At the HSE06-D3(BJ)//r2SCAN+rVV10 with a ωB97M-V cluster correction level, the etch step (*N)2(*NH)Si(CH3) + HF(g) + H2O(g) → (*N)2(*NH)SiF + CH4(g) + H2O(g) (HF replacing CH3, with H2O as the proton's relay) on β-Si₃N₄(0001) (NH₂: 6.0 nm⁻², NH: 6.0 nm⁻²) (1.50 nm² cell) (remark: not checked against measurements) shows an E_coads (both molecules before reaction, negative when bound) of -1.20 eV, a net energy change from isolated reactants to isolated products of -1.75 eV, an adsorbed product complex energy with respect to the isolated reactants of -2.17 eV and a combined desorption energy of the two volatile products of 0.42 eV.
At the ωB97M-V//r2SCAN+rVV10 level, the etch step (*O)SiF3 + HF(g) + HF(g) → *OH + HF(g) + SiF4(g) (HF breaking the last Si-O back bond, with a second HF as the proton's relay; once the site has reacted with 2 HF) on OH-terminated a-SiO₂, 4.1 OH/nm² (at a site where one Si atom starts bonded to F at 1.57, F at 1.57, F at 1.57, O at 1.59 Å, 1.45 nm² cell) (remark: not checked against measurements; one patch of a glass that a learned potential made; one site of one small amorphous model; the surface is metastable, as it has a lower form) shows an E_coads of both molecules before reaction (negative if bound) of -1.21 eV, an energy of reaction between the separated reactants and the separated products of -0.04 eV, a reaction energy from the separated reactants to the separated products, at the best site found of -0.11 eV, a final-state energy before desorption, relative to the separated reactants of -0.70 eV and a desorption energy (E_des) of both product molecules of 0.67 eV.
At the ωB97M-V//r2SCAN+rVV10 with a CCSD(T) cluster correction level, the etch step (*Si)3SiF + HF(g) + NH3(g) → (*Si)2SiF2 + *SiH + NH3(g) (HF breaking the Si-Si back bond, with NH3 as the proton's relay) on Si(111) whose top-layer Si atoms each carry one H (1.15 nm² cell) (remark: not checked against measurements) shows an E_coads of both molecules before reaction (negative if bound) of -0.84 eV, an energy of reaction between the separated reactants and the separated products of -0.55 eV, a final-state energy before desorption, relative to the separated reactants of -0.68 eV and an E_des of the gaseous product of 0.13 eV.
According to HSE06-D3(BJ)//r2SCAN+rVV10, the etch step *TiCl2 + *O + HF(g) + HF(g) → *TiCl2-F + *O-H + HF(g) (HF splitting its H-F bond over TiCl2 and O, with a second HF as the proton's relay) on chlorinated rutile TiO₂(110) surface with 2.6 terminal and 2.6 bridging Cl atoms per nm² (at a site where one Ti atom starts bonded to O at 1.83, O at 1.84, O at 1.96, O at 2.01, Cl at 2.47, Cl at 2.50 Å, 1.15 nm² cell) (remark: not checked against measurements; includes the strain of a crowded layer; sensitive to the slab's thickness) has an E_coads of both molecules before reaction (negative if bound) of -1.71 eV.